Calculated properties

PBEsol0 predicts that Hg$_{4}$SeS$_{3}$ (#215) (remark: doubtful: it includes the strain energy of another functional's geometry) has an energy of mixing ΔE$_{mix}$ (reference states: HgS and HgSe, both in space group F$\bar{4}$3m) of 3.744 meV atom⁻¹. Stillinger-Weber (force field) gives Hg$_{4}$Se$_{3}$S (#215) an energy of mixing ΔE$_{mix}$ (reference states: HgS and HgSe, both in space group F$\bar{4}$3m) of 2.590 meV atom⁻¹.